1. perovskite SrZrO3 with 2 Ca for Sr in 8 formula units, one quasi-random cell, stress-free: HSE06 on r2SCAN+rVV10 geometries (remark: not checked against measurements) energy relative to 0.75 perovskite SrZrO3 + 0.25 perovskite CaZrO3 34.9 meV per formula unit